Calculated properties

Compound & Space group & Functional & Intraband plasma frequency [eV] & Fermi-surface rms average of vF [×10⁵ m/s] & Resistivity–mean free path product (ρλ) [×10⁻¹⁶ Ω m²] & Smallest intraband plasma frequency [eV] & ωp,max [eV] & Resistivity × MFP along the best axis [×10⁻¹⁶ Ω m²] \\
\hline
TiRh3Ge2 & P63/mmc & DFT (r2SCAN) & 3.25 & 3.74 & 19.2 & 1.93 & 3.74 & 15.1 \\